{"compound": "Pb3 Se2 Sn3 Te4", "space_group": "Cm, #8", "method": "r²SCAN+rVV10", "formation energy from the elements [eV/atom]": -0.43}